DFT-PBEsol run on In6PNAs4 (Pmm2), -2.4% biaxial strain in the (001) plane finished: strain-induced change in total energy = 7.807 meV per atom, mean biaxial stress (tension positive) = -2.071 GPa
DFT-PBE run on monoclinic TiSc2SiO7 (Cm, no. 8), biaxially strained by -3.6% in the (001) plane finished: longest O–X distance (X = first-shell neighbor) = 2.079 Å, strain along the (001) plane normal = 3.831 %
DFT (LDA) run on trigonal ordered In0.5Ga0.5As (P3m1, no. 156), biaxially strained by -1.5% in the (0001) plane finished: strain-induced change in total energy = 5.394 meV per atom, mean biaxial stress (tension positive) = -2.255 GPa
PET-OMat-S (machine-learned potential) run on Mg3Se2Te (P3m1) finished: ΔEf = -1.11 eV atom⁻¹